Computed values

## amorphous form of InGaZnO$_4$, hydroxyl's H at interstitial H (charge -1; with two electrons trapped on metals)
r2SCAN results
remark: such values missed their lab check, which had only other elements; a learned potential made the glass; some sites may ionize in a larger cell; some sites aren't minima in HSE06; most sites include a lasting rearrangement of the glass; most sites are probably less stable than at charge +1
average absolute value of C_Q(²H) across 64 sites: 0.242 MHz
smallest absolute ²H quadrupole coupling constant C_Q among 64 sites: 0.149 MHz
upper end of the range of ²H C_Q magnitudes at 64 sites: 0.307 MHz
SD (1σ) of abs(C_Q) for ²H over 64 sites: 0.038 MHz
²H quadrupole coupling constant magnitude C_Q averaged over the 5 sites where the parent O is coordinated by 2 Ga: 0.233 MHz